Simulation summary

| Crystal | System | Theory | Remark | Nearest-neighbor Mn–C distance (4 C atoms) [angstrom] | Force constant k of the Mn–C stretch (4 nearest C atoms) [eV/Å²] |
|---|---|---|---|---|---|
| diamond (carbon) | substitutional Mn, charge +1, 2 unpaired electrons | DFT-HSE06 | from a small supercell, whose images affect the defect strongly | 1.76 | 27.8 |